{"compound": "HfTaN", "space_group": "P4/nmm", "method": "DFT-PBEsol", "lowest optical vibration at Γ [cm⁻¹]": 105, "highest vibration at Γ, without the longitudinal shift [cm⁻¹]": 581, "root-mean-square frequency of the vibrations [cm⁻¹]": 308}